DFT results

We ran HSE on InYFr2I6 (#225) and found that its calculated width of the largest electronic gap close to E_F is 3.320 eV and its calculated E_gap (HOMO-LUMO) is 3.320 eV.

We ran r²SCAN on Ga3IrCa (#107) and found that its ΔE_f is -0.56 eV atom⁻¹.

We ran HSE on orthorhombic Ba2SiO4 (#62) and found that its calculated width of the largest electronic gap close to E_F is 6.422 eV and its calculated E_gap (HOMO-LUMO) is 6.422 eV.

When the (1 0 0) surface of Ni2MoSi2 (#127) (10.1 Å thick) is calculated with GGA-PBEsol, the near-Fermi-level density of states (DOS, window half-width ≈ 0.2 eV) is 0.636 states/eV per atom.

When a cobalt-for-palladium substitution (Co(Pd)) in PdV2 (#227) (1/8 substitution) is calculated with GAM (remark: doubtful), the net spin magnetisation per cell is 2.974 μB.

We ran GGA-PBEsol on the (10-10) surface of MnTl2GeCl6 (#148) (8.3 Å thick) (remark: not the ground state) and found that its ionization energy is 5.62 eV.

When a neutral Se vacancy (site 6 of 6) in Ga7AlSe6S2 (P3m1) (48-atom cell, from the pure elements) is calculated with mBEEF (remark: doubtful: it includes the strain energy of another functional's geometry), the E_form is 2.85 eV.

We ran r²SCAN+SOC on a molybdenum-for-hafnium substitution (Mo(Hf)) (site 3 of 5) in ZrHf5C3N3 (#156) (1/15 substitution) (remark: doubtful: it includes the strain energy of another functional's geometry) and found that its substitution energy E_sub is 2.27 eV.

When W7MoN8 (P2) is calculated with r²SCAN+SOC, the near-Fermi-level density of states (DOS, window half-width ≈ 0.4 eV) is 0.514 states/eV per atom.

When a neutral vacant nitrogen site (Va(N)) (next to 3 Mo and 3 W) in MoW2Ta2N5 (#187) (calculated in a cell of 40 atoms) is calculated with r²SCAN, the near-Fermi-level density of states (DOS, window half-width ≈ 0.4 eV) is 0.319 states/eV per atom.

When Al2B5N7 (#160) is calculated with PET-OMat-S (machine-learned potential), the ΔE_f is -1.01 eV atom⁻¹.

When a neutral vacant silver site (Va(Ag)) (14-fold site) in Ag3Au2Mg4 (#164) (36-atom simulation cell, with respect to the elemental phases) is calculated with HSE (remark: doubtful: it includes the strain energy of another functional's geometry), the E_form is 0.57 eV.

We ran MACE-MPA-0 (machine-learned potential) on SnNiPd (#189) and found that its Voigt–Reuss–Hill shear modulus is 37.40 GPa, its Young's modulus E in the Hill approximation is 103.0 GPa, its elastic stiffness constant C11 is 201.4 GPa, its elastic stiffness constant C12 is 125.7 GPa, its elastic stiffness constant C13 is 124.3 GPa and its elastic stiffness constant C33 is 141.0 GPa.

When a (010) film of BiSb3Te6 (about 8 Å thick (on the ordered crystal's own axes)) is calculated with HISS (remark: doubtful), the calculated smallest valence-to-conduction band gap at the same k-point is 1.250 eV.

We ran rVV10 on a neutral vacant tellurium site (Va(Te)) (site 1 of 4) in Mo3TiTe8 (#187) (36-atom simulation cell, with respect to the elemental phases) and found that its E_form is 2.12 eV.

We ran r²SCAN on a gallium-for-indium substitution (Ga(In)) in wolframite-type NbInO4 (1/4 substitution) and found that its lattice parameter along the a axis is 4.784 angstrom, its cell length b is 5.757 angstrom, its lattice parameter c is 5.106 angstrom, its average distance from the dopant site to its 6 nearest neighbors is 2.037 angstrom and its atomic volume change ΔΩ/Ω_0 is -3.110 %.

When the (010) surface of Pb3S2Se (P21/m) (8.4 Å film) is calculated with HSE, the calculated energy gap is 1.97 eV.

We ran HSE on the (10-10) surface of Bi2BaLi4 (#166) (7.0 Å thick) (remark: doubtful: the cells may differ in a second way, such as a distortion that only some of them made, so their differences needn't come from the stated change) and found that its calculated smallest valence-to-conduction band gap at the same k-point is 0.251 eV.

We ran MACE-MPA-0 (machine-learned potential) on a neutral Pt vacancy (site 1 of 3) in IrPt3Ge4 (Pm) (32-atom cell, from the pure elements) and found that its E_form is 1.14 eV.

We ran HSE on the (010) surface of Ca2RhGeSn (C2/m) (6.6 Å film) (remark: doubtful: it includes the strain energy of another functional's geometry) and found that its surface energy per unit area is 1.05 J/m².

When the (110) surface of K3NbO2S2 (Fmm2) (13.7 Å film) is calculated with MACE-MPA-0 (machine-learned potential), the surface energy per unit area is 0.26 J/m².

We ran HSE on NbMo3Se4Te4 (P3m1) and found that its near-Fermi-level density of states (DOS, window half-width ≈ 0.4 eV) is 0.256 states/eV per atom.

When Gd substituting for Ag in alpha′-Ag3In (Pm-3m) (1 in 24) is calculated with r²SCAN, the near-Fermi-level density of states (DOS, window half-width ≈ 0.4 eV) is 0.319 states/eV per atom, the spin polarisation near the Fermi level is -2.45 %, the net spin magnetisation per cell is 7.404 μB and the largest local magnetic moment (spin contribution) is 7.241 μB.

We ran PET-OMat-S (machine-learned potential) on As substituting for N (next to 2 Ga and 4 Sc) in Sc2InGaN4 (Pmmm) (1 in 16) and found that its substitution energy E_sub is 4.00 eV.

When Cr2SbTe6 (#162) is calculated with MACE-MPA-0 (machine-learned potential) (remark: not the ground state), the atomic volume is 28.9 Å³/atom.

We ran GGA-PBEsol on the (1 1 0) surface of Zn2HgS3 (#4) (7.6 Å thick) and found that its electron affinity χ is 4.18 eV.

We ran r²SCAN+SOC on the (1 0 0) surface of Cu2La2O5 (#55) (10.8 Å thick) and found that its surface energy per unit area is 1.64 J/m².

We ran BEEF-vdW on Ge substituting for P in Na3MgHP2O8 (P-1) (1 in 6) (remark: doubtful: it includes the strain energy of another functional's geometry) and found that its substitution energy E_sub is 5.17 eV.

We ran vdW-DF-C09 on BaPb3O4 (Pm) (remark: doubtful: it includes the strain energy of another functional's geometry) and found that its ΔE_f is -1.66 eV atom⁻¹.

We ran HSE on a manganese-for-titanium substitution (Mn(Ti)) in NbTiGe (#129) (1/8 substitution) and found that its near-Fermi-level density of states (DOS, window half-width ≈ 0.4 eV) is 0.479 states/eV per atom.

We ran r²SCAN+SOC on Tl2PdF6 (#164) and found that its direction-averaged hole mass m_h (harmonic mean) is 1.583 m₀.

When the (0 0 1) surface of CrZrB (#129) (6.7 Å thick) is calculated with LDA, the near-Fermi-level density of states (DOS, window half-width ≈ 0.2 eV) is 0.858 states/eV per atom.